With r²SCAN+D4, we obtain for ScTe2 (space group P-3m1, no. 164) a density of 5.44 g/cm³ and a states at Fermi level of 0.611 per eV per atom.